Computed values

rhombohedral BInP2 (#160)
functional: r2SCAN
DOS within ~0.4 eV of EF: 0.044 states/eV per atom

orthorhombic Cd4MgPdPtZn (#42)
functional: PBEsol
DOS within ~0.4 eV of EF: 0.367 states/eV per atom

monoclinic C5Hf2Ta3 (#12), S-on-C substitution (S_C) (next to 6 Hf), 1/15 substitution
functional: PBEsol
DOS within ~0.4 eV of EF: 0.269 states/eV per atom

S2Ta, 2D sheet
functional: PBEsol
DOS within ~0.4 eV of EF: 0.425 states/eV per atom

TaNbP2 (Pmm2), S substituting for P (next to 2 Nb and 4 Ta), 6.25% S
functional: PBEsol
remark: doubtful: the average over energy may be far from the value at the Fermi level itself, and can even change the other way
DOS within ~0.4 eV of EF: 0.200 states/eV per atom

triclinic GeSb4SnTe8 (#2), neutral vacancy on the Sb sublattice (V_Sb) (site 1 of 2), 28-atom supercell
functional: PBEsol
DOS within ~0.4 eV of EF: 0.462 states/eV per atom

trigonal NbS8Sn2Ti (#156)
functional: r2SCAN+rVV10
DOS within ~0.4 eV of EF: 0.218 states/eV per atom

orthorhombic CdO6Sn5 (#25)
functional: LDA
DOS within ~0.4 eV of EF: 0.132 states/eV per atom

orthorhombic Al4CuTi (#65), neutral Al-on-Cu antisite (Al_Cu), 24-atom supercell
functional: SCAN
DOS within ~0.4 eV of EF: 0.476 states/eV per atom

cubic AgLi2Sn (#216), neutral vacancy on the Ag sublattice (V_Ag), 32-atom supercell
functional: revPBE
DOS within ~0.4 eV of EF: 0.302 states/eV per atom

A15 Mo3Ga (Pm-3n)
functional: r2SCAN
DOS within ~0.4 eV of EF: 0.423 states/eV per atom

orthorhombic MnPd2 (#62), neutral vacancy on the Pd sublattice (V_Pd) (site 2 of 2), 24-atom supercell
functional: PBEsol
DOS within ~0.4 eV of EF: 0.531 states/eV per atom
total magnetization of the cell: 0.058 μB
largest single-site spin moment (m_max): 3.795 μB

TaWMo2S8 (P3m1)
functional: rev-vdW-DF2
DOS within ~0.4 eV of EF: 0.189 states/eV per atom

TiTaNbC3 (P3m1), neutral Ta vacancy, 24-atom cell
functional: PBEsol
DOS within ~0.4 eV of EF: 0.286 states/eV per atom

LuAu2In (Fm-3m), Pb substituting for In, 1 in 8
functional: TPSS
DOS within ~0.4 eV of EF: 0.336 states/eV per atom

tetragonal AsSiTa (#129)
functional: PBEsol
DOS within ~0.4 eV of EF: 0.240 states/eV per atom